{"compound": "Cs2SnClBr5", "space_group": "I4mm", "method": "r2SCAN", "bulk elastic modulus [GPa]": 11}